Calculated properties

Calculations on Sn2CuCoHf2 [P3m1] with r2SCAN meta-GGA yield an interband ε2 (0.5 eV) of 1.4, an interband ε2 (0.75 eV) of 7.4, an interband ε2 (1 eV) of 31, an interband ε2 (1.25 eV) of 31, an interband ε2 (1.5 eV) of 22 and an interband ε2 (2 eV) of 19.

With r2SCAN meta-GGA, we obtain for Sn4Ga3AgSr2 [P-4m2] an interband ε2 (3 eV) of 18 and an interband ε2 (5 eV) of 4.7.